Computed values

| crystal | symmetry | method | result |
|---|---|---|---|
| CmPt2Sn | #194 | r2SCAN | nearest-neighbour Pt–Sn distance 2.75 Å; Cm–Pt nearest-neighbor distance 3.04 Å |
| C22H16O2 | #7 | r²SCAN+rVV10 shifted to the HSE06 gap | refractive index n for 589 nm light polarised almost normal to the a–b plane 1.72; refractive index along the b axis at 589 nm 1.96; refractive index n at 6° from [100] (λ = 589 nm) 2.26 |
| CaAgZn2Ga2 | #164 | r2SCAN | ⟨q_Bader⟩(Ca) 1.38 e; ⟨q_Bader⟩(Ag) -0.27 e; ⟨q_Bader⟩(Zn) -0.18 e; ⟨q_Bader⟩(Ga) -0.38 e |
| Sr3YPd8 | #160 | r2SCAN | nearest-neighbour spacing d(Pd–Pd) 2.71 Å; nearest-neighbour Y–Pd distance 3.18 Å; nearest-neighbour Sr–Pd distance 3.19 Å |